Computed values

crystal & space group & method & remark & result & measured \\
\hline
TiTe$_{2}$(0001) (P$\bar{3}$m1)/MgI$_{2}$(0001) (P$\bar{3}$m1) interface & - & r2SCAN+rVV10 with HSE06 band edges & this method failed a lab check: a barrier's change between two metals on one substrate & electron barrier 2.21 eV; hole barrier 1.93 eV & - \\
junction between InAsP (P fraction 0.4375) and InAsP (P fraction 0.875) (substrate: InP(001)) & - & HSE06 + SOC & - & electron barrier from the first layer into the second 0.199 eV; hole barrier from the first layer into the second 0.269 eV; calculated first layer's gap 0.767 eV; calculated second layer's gap 1.23 eV & - \\
Ta(110) (Im$\bar{3}$m)/TaAs$_{2}$(20$\bar{1}$) (C2/m), coincidence cell 2 & - & r2SCAN+rVV10 & - & work of separation 4.22 J/m²; shortest distance across 2.52 Å; contact potential -0.201 eV & - \\
In(110) (I4/mmm)/CaWO$_{4}$(001) (I4$_{1}$/a), coincidence cell 2 & - & r2SCAN+rVV10 & this method failed a lab check: work of separation & work of separation 0.355 J/m² & - \\
Cu(111) (Fm$\bar{3}$m)/Ag(111) (Fm$\bar{3}$m) & - & r2SCAN+rVV10 & - & work of separation 2.64 J/m²; shortest distance across 2.50 Å; contact potential 0.437 eV & - \\
Ge(110)/Rh interface & - & r2SCAN with HSE06 band edges & - & electron barrier 0.702 eV; hole barrier -0.0493 eV & Rh on Ge: Schottky barrier for electrons 0.4 eV (300 K, n-type) \\
GaAs(100) (F$\bar{4}$3m)/Ba$_{3}$MgNb$_{2}$O$_{9}$(01$\bar{1}$1) (P$\bar{3}$m1), coincidence cell 3 & - & r2SCAN+rVV10 & - & work of separation 1.21 J/m²; shortest distance across 1.87 Å; interface dipole 0.635 eV & - \\
Y$_{2}$SiO$_{5}$($\bar{1}$11) (X2 oxyorthosilicate type) covered by CuPd(110) & - & r2SCAN+rVV10 & - & spacing 1.96 Å & - \\
BN(0001) (P6$_{3}$/mmc)/InGaN$_{2}$(010) (Pmc2$_{1}$) [wurtzite (10-10)] & - & r2SCAN+rVV10 & - & work of separation 0.546 J/m²; shortest distance across 1.69 Å; interface dipole 0.00107 eV & - \\
Re(0001) (P6$_{3}$/mmc)/Cu(111) (Fm$\bar{3}$m) & - & r2SCAN+rVV10 & - & work of separation 3.97 J/m²; shortest distance across 2.48 Å; contact potential -0.0530 eV & - \\
Zr$_{3}$AlN(001) (Cmcm)/AlGaN$_{2}$(010) (Pmc2$_{1}$) [wurtzite (10-10)] & - & r2SCAN+rVV10 & this method failed a lab check: work of separation & work of separation 2.56 J/m² & - \\
V$_{3}$B$_{4}$(112) (Immm)/CdSe(10$\bar{1}$0) (P6$_{3}$mc) & - & r2SCAN+rVV10 & - & shortest distance across 2.26 Å; interface dipole 0.300 eV & - \\
Fm-3m CaO(100) on P2/c MgWO4(010) & - & r2SCAN+rVV10 & - & work of separation 1.05 J/m²; shortest distance across 2.13 Å; interface dipole -1.18 eV & - \\
Fm-3m ScS(100) on Fd-3m Ge(100) & - & r2SCAN+rVV10 & - & shortest distance across 2.83 Å; interface dipole -1.84 eV & - \\
Si(100)/LaSi interface & - & r2SCAN with HSE06 band edges & - & electron barrier 0.222 eV; hole barrier 0.897 eV & - \\
Fm-3m LiBr(100) on P4/nmm SrTiN2(001), fit 2 & - & r2SCAN+rVV10 & - & work of separation 0.393 J/m²; shortest distance across 1.98 Å; interface dipole 0.842 eV & - \\
WTeSe/WSeS bilayer & - & HSE06 with r2SCAN's spin-orbit shift & - & calculated lower sheet's gap 1.90 eV; calculated upper sheet's gap 1.49 eV & - \\
NbGa$_{3}$(112) (I4/mmm)/GeSb$_{2}$Te$_{4}$(0001) (R$\bar{3}$m) & - & r2SCAN+rVV10 & this method failed a lab check: work of separation & work of separation 0.849 J/m² & - \\
P42/mnm ZnF2(100) on Pnma Zr3N4(101) & - & r2SCAN+rVV10 with HSE06 band edges & - & valence offset (film less substrate) -3.85 eV; conduction offset (film less substrate) 0.345 eV & - \\
NaF(100) (Fm$\bar{3}$m)/Ba$_{2}$ZrS$_{4}$(001) (I4/mmm), coincidence cell 2 & - & r2SCAN+rVV10 & - & work of separation 0.377 J/m²; shortest distance across 2.60 Å; interface dipole -0.836 eV & - \\
Fm-3m NaF(100) on Fm-3m CaF2(111) & - & r2SCAN+rVV10 & - & work of separation 0.492 J/m²; shortest distance across 2.23 Å; interface dipole -1.09 eV & - \\
Mo0.5W0.5Se2 on WS2 & - & HSE06 with r2SCAN's spin-orbit shift & - & calculated lower sheet's gap 2.04 eV; calculated upper sheet's gap 1.76 eV & - \\
AgAlSe$_{2}$(101) (I$\bar{4}$2d)/CdSe(110) (F$\bar{4}$3m) & - & r2SCAN+rVV10 & - & work of separation 0.374 J/m²; shortest distance across 2.42 Å; interface dipole 0.364 eV & - \\
tetragonal MgO$_{4}$V$_{3}$ & P$\bar{4}$m2 & r2SCAN & - & largest atomic moment 2.11 μB; magnetisation 0.00 T; lead of parallel spins over the best other order -353 meV per magnetic atom & - \\